{"compound": "surface-chlorinated monoclinic HfO2(-111), Cl coverage 2.3 terminal + 6.9 bridging per nm²", "system": "one impact of a neutral 25 eV Ar atom, incident along the normal, aimed at a point 0.1 Å from the middle of the widest gap between the top atoms, trajectory axis 0.14 Å from O sitting 0.6 Å below the top and 1.89 Å from Hf sitting 0.1 Å below the top, slab temperature 0 K, depth below the host's uppermost atom (above it counts as negative)", "method": "r²SCAN molecular dynamics", "remark": "one trajectory, not a mean", "instantaneous depth of the bombarding particle 1.2 fs into the trajectory [Å]": -4.82, "instantaneous depth of the bombarding particle 7.1 fs into the trajectory [Å]": -4.17, "instantaneous depth of the bombarding particle 13 fs into the trajectory [Å]": -3.52, "instantaneous depth of the bombarding particle 19.1 fs into the trajectory [Å]": -2.87, "instantaneous depth of the bombarding particle 25.4 fs into the trajectory [Å]": -2.22, "instantaneous depth of the bombarding particle 32.1 fs into the trajectory [Å]": -1.58}
{"compound": "Cl/Si(100)-(2×1) (two Cl per dimer, one on each atom)", "system": "one impact of a neutral 75 eV Ar atom, incidence 0° from the normal, target 0.1 Å from the outermost atom, Cl, straight path 0.10 Å from Cl elevated 1.9 Å above the top and 0.67 Å from Si at the top, T_slab = 0 K, depth counted down from the host's highest atom, negative above", "method": "r²SCAN molecular dynamics", "remark": "the slab is thin for this impact; one trajectory, not a mean", "instantaneous depth of the bombarding particle 0.7 fs into the trajectory [Å]": -5.61, "instantaneous depth of the bombarding particle 4.1 fs into the trajectory [Å]": -4.96, "instantaneous depth of the bombarding particle 7.5 fs into the trajectory [Å]": -4.31, "instantaneous depth of the bombarding particle 11 fs into the trajectory [Å]": -3.66, "instantaneous depth of the bombarding particle 15 fs into the trajectory [Å]": -3.03, "instantaneous depth of the bombarding particle 16 fs into the trajectory [Å]": -2.92}
{"compound": "Ru(0001) without adsorbates", "system": "one impact of a neutral 5 eV Cl atom, 0° off normal, aimed 0.1 Å from the uppermost Ru, initial line of flight 0.10 Å from top Ru and 1.48 Å from Ru at depth 2.0 Å, T_sub = 0 K, depth w.r.t. the uppermost host atom (+ below, − above)", "method": "r²SCAN molecular dynamics", "remark": "one trajectory, not a mean", "instantaneous depth of the bombarding particle 1.3 fs into the trajectory [Å]": -3.42, "instantaneous depth of the bombarding particle 11.4 fs into the trajectory [Å]": -2.79, "instantaneous depth of the bombarding particle 20.8 fs into the trajectory [Å]": -2.16, "instantaneous depth of the bombarding particle 32.2 fs into the trajectory [Å]": -1.62, "instantaneous depth of the bombarding particle 38.4 fs into the trajectory [Å]": -1.70, "instantaneous depth of the bombarding particle 55.9 fs into the trajectory [Å]": -2.33}
{"compound": "non-crystalline SiO2 with OH, in reconstructed form", "system": "one impact of a neutral 25 eV Ar atom, incidence ⊥ surface, O 1.06 Å off the incident axis at depth 2.2 Å, Si 1.50 Å off it at depth 2.4 Å, slab T = 0 K, depth from the top host atom (+ below, − above)", "method": "r²SCAN molecular dynamics", "remark": "one trajectory, not a mean; a learned potential made the glass", "instantaneous depth of the bombarding particle 36 fs into the trajectory [Å]": 1.93, "instantaneous depth of the bombarding particle 46.5 fs into the trajectory [Å]": 2.44, "instantaneous depth of the bombarding particle 87 fs into the trajectory [Å]": 3.45, "instantaneous depth of the bombarding particle 147 fs into the trajectory [Å]": 2.47, "instantaneous depth of the bombarding particle 180 fs into the trajectory [Å]": 1.60, "instantaneous depth of the bombarding particle 229.5 fs into the trajectory [Å]": 0.29}
{"compound": "single-layer WSe2 nanosheet", "system": "one impact of a neutral 35 eV Ar atom, normal impact, line of incidence missing the top Se by 0.51 Å and the W 1.7 Å below the top by 1.48 Å, substrate at 0 K, z measured downward from the highest host atom, z < 0 above", "method": "r²SCAN molecular dynamics", "remark": "one trajectory, not a mean", "instantaneous depth of the bombarding particle 45.1 fs into the trajectory [Å]": -1.43, "instantaneous depth of the bombarding particle 55.9 fs into the trajectory [Å]": -1.90, "instantaneous depth of the bombarding particle 66.1 fs into the trajectory [Å]": -2.46, "instantaneous depth of the bombarding particle 75.8 fs into the trajectory [Å]": -3.03, "instantaneous depth of the bombarding particle 85.5 fs into the trajectory [Å]": -3.60}
{"compound": "bare TiN(100)", "system": "one impact of a neutral 50 eV Ar atom, incident along the normal, on a line that passes 0.63 Å from N at the top and 1.49 Å from Ti 0.2 Å below the top, slab at 0 K, depths below the host's highest atom, negative above it", "method": "r²SCAN molecular dynamics", "remark": "one trajectory, not a mean", "instantaneous depth of the bombarding particle 0.8 fs into the trajectory [Å]": -3.82, "instantaneous depth of the bombarding particle 5 fs into the trajectory [Å]": -3.17, "instantaneous depth of the bombarding particle 9.2 fs into the trajectory [Å]": -2.52, "instantaneous depth of the bombarding particle 13.4 fs into the trajectory [Å]": -1.87, "instantaneous depth of the bombarding particle 17.9 fs into the trajectory [Å]": -1.23, "instantaneous depth of the bombarding particle 23.3 fs into the trajectory [Å]": -0.60}
{"compound": "clean Si0.5Ge0.5(100)-p(2×2) surface with buckled dimers", "system": "one impact of a neutral 35 eV Ar atom, perpendicular impact aimed 0.1 Å from the highest Si atom, trajectory 0.10 Å from an Si 0.9 Å deep and 1.97 Å from an Ge 3.1 Å deep, slab temperature 0 K, depth increasing into the slab from zero at the host's highest atom, negative above it", "method": "r²SCAN molecular dynamics", "remark": "the slab is thin for this impact; one trajectory, not a mean", "instantaneous depth of the bombarding particle 1 fs into the trajectory [Å]": -3.02, "instantaneous depth of the bombarding particle 6 fs into the trajectory [Å]": -2.37, "instantaneous depth of the bombarding particle 11 fs into the trajectory [Å]": -1.72, "instantaneous depth of the bombarding particle 16.1 fs into the trajectory [Å]": -1.07, "instantaneous depth of the bombarding particle 21.7 fs into the trajectory [Å]": -0.44, "instantaneous depth of the bombarding particle 23 fs into the trajectory [Å]": -0.32}
{"compound": "single-layer WS2 nanosheet", "system": "one impact of a neutral 25 eV Ar atom, along the surface normal, aim point offset 0.1 Å from the uppermost W atom, line of flight 1.77 Å from a top-layer S and 1.80 Å from a second top-layer S, substrate at 0 K, depths positive below the host's highest atom, negative above", "method": "r²SCAN molecular dynamics", "remark": "one trajectory, not a mean", "instantaneous depth of the bombarding particle 48.3 fs into the trajectory [Å]": -0.38, "instantaneous depth of the bombarding particle 63.7 fs into the trajectory [Å]": -1.04, "instantaneous depth of the bombarding particle 76.7 fs into the trajectory [Å]": -1.70, "instantaneous depth of the bombarding particle 88.8 fs into the trajectory [Å]": -2.35, "instantaneous depth of the bombarding particle 100.4 fs into the trajectory [Å]": -3.00, "instantaneous depth of the bombarding particle 111.8 fs into the trajectory [Å]": -3.65}